When intermetallic Mn4CoRu (No. 65) is calculated with r2SCAN, the site-resolved magnetic moment (Co) is 1.38 μ_B and the site-resolved magnetic moment (Ru) is 0.09 μ_B. When the cerium vanadium oxide Ce3VO6 (No. 148) is calculated with r2SCAN+U, the site-resolved magnetic moment (Ce) is 0.82 μ_B. When the ruthenium vanadium sulfide RuV4S8 (No. 194) is calculated with r2SCAN, the site-resolved magnetic moment (Ru) is 0.06 μ_B. When Cs2NaNiBr6 (P-3m1) is calculated with r2SCAN+U+rVV10, the site-resolved magnetic moment (Ni) is 1.45 μ_B and the site-resolved magnetic moment (Br) is -0.06 μ_B. We ran r2SCAN on MoMnNi14 (P4/mmm) and found that its site-resolved magnetic moment (Mn) is 3.67 μ_B. When the yttrium copper nickel oxide YCu3Ni4O12 (No. 204) is calculated with r2SCAN+U, the site-resolved magnetic moment (Cu) is 0.13 μ_B, the site-resolved magnetic moment (Ni) is 1.12 μ_B and the site-resolved magnetic moment (O) is -0.08 μ_B. When Ti3TaSn2 (Cmmm) is calculated with r2SCAN, the site-resolved magnetic moment (Ta) is -0.05 μ_B. We ran r2SCAN+U on F11 O1 V4 (No. 5) and found that its site-resolved magnetic moment (O) is -0.24 μ_B.